Computed values

Crystal; System; Theory; Remark; Result
a-SiC:H with 42 at.% H (modeled as Si40C44H60); reaction Si-Si + NH3 → Si-NH2 + H-Si of one molecule with one Si-Si bond, at one 2.31 Å bond picked as typical, with the attacked Si bonded to 1 H, 2 C and 1 Si, and the leaving Si to 2 C and 2 Si at angles of 103°, 113° and 114° to the bond, at the transition state; r²SCAN+rVV10; "the glass is a bond-switching model; other bonds change too"; "atoms-in-molecules (AIM) charge on the Si undergoing attack 2.74 e; Bader charge q(Si) of the leaving atom 1.62 e; net Bader charge on the reacting molecule's N -1.37 e; Bader charge q(H) of the transferred atom -0.45 e"
amorphous Si46N32C26H28 (SiCN:H, [H] = 21 at.%); reaction Si-H + NH3 → Si-NH2 + H2 of one molecule with one Si-H bond, at one 1.49 Å bond picked for a low transition state, with the attacked Si bonded to 1 H and 3 N, and the leaving H to 1 Si, before the molecule comes; r²SCAN+rVV10; the glass is a bond-switching model; "atoms-in-molecules (AIM) charge on the Si undergoing attack 2.97 e; Bader charge q(H) of the leaving atom -0.67 e"
porous OSG (SiCOH) with CH3/Si = 2/3 (Si27C18O45H54 cell); reaction Si-O + HF → Si-F + H-O of one molecule with one Si-O bond, in the pre-reaction complex at one 1.64 Å bond selected for its low-energy transition state, attacked Si coordinated to 3 O and 1 C, leaving O to 2 Si at 128° to that bond; r²SCAN+rVV10; the glass is a bond-switching model; "atoms-in-molecules (AIM) charge on the Si undergoing attack 3.14 e; Bader charge q(O) of the leaving atom -1.63 e; net Bader charge on the reacting molecule's F -0.81 e; Bader charge q(H) of the transferred atom 0.77 e"
amorphous Si36N22C28H54 (SiCN:H, [H] = 39 at.%); reaction Si-C + HBr → Si-Br + H-C of one molecule with one Si-C bond, one representative site, still adsorbate-free, r(Si–C) = 1.87 Å, first shell of attacked Si: 1 N + 3 C, of leaving C: 2 H + 2 Si, at 105°, 113° and 117° from the C–Si bond; r²SCAN+rVV10; the glass is a bond-switching model; "atoms-in-molecules (AIM) charge on the Si undergoing attack 2.86 e; Bader charge q(C) of the leaving atom -1.46 e"